First-principles data

Si hopping along Si¹⁺-O-Si⁴⁺ at a Si(110)/SiO2 interface, model A (across 8: Si-O-Si 135°) at -0.1% strain by PET-MAD (a learned potential) -> ΔE of the hop 1.58 eV, E_m 1.83 eV
a Σ11(113) grain boundary in Mo with S for its roomy atom and its tight atom taken out by PET-MAD (a learned potential) -> segregation energy per defect -1.88 eV, excess volume V_ex 0.528 Å
substitutional selenium dopant at the amorphous-Ti0.50Si0.50-on-Si contact (wide sample 4, atomic layer 1, Si site 4, neighbouring atoms: 3 Ti and 2 Si) by r2SCAN (VASP, relaxed) -> energy of segregation from the bulk -2.33 eV, Φ_Bn shift 0.0341 eV, volume increase due to the dopant 7.10 Å^3
Σ19(331) Rh grain boundary with H at interstitial site 2 and Si at the tight substitutional site by r2SCAN (our DFT code, on a learned potential's structure, coarse mesh) -> segregation energy per defect -0.0598 eV
oxygen on Ir(111), after 30 L of O2 at 300 K by kinetic Monte Carlo on PET-MAD (a learned potential) -> O_ads coverage 0.67 ML
B-for-Si substitution at plane 3, site 1 (4-fold coordinated by Si) in wide sample 1 of the a-Ti0.50Si0.50-on-Si contact by HSE06+SOC -> energy of segregation from the bulk -1.14 eV, Φ_Bn shift 0.194 eV
substitutional P on Ge site 3 (4 Ti, 2 Ge and 1 Si neighbors) in the amorphous Ti0.50(Si,Ge)0.50 contact film on Si0.5Ge0.5 (sample 4) by HSE06 (our DFT code, unrelaxed) -> energy of segregation from the bulk -1.23 eV, Φ_Bn shift -0.00945 eV
P for Si in plane 5 (site 1, with 4 Si as neighbours) at a contact of amorphous Co0.50Si0.50 on Si, sample 1 by a tunnelling model on HSE06+SOC -> log₁₀(ρ_c in Ω·cm²) -9.38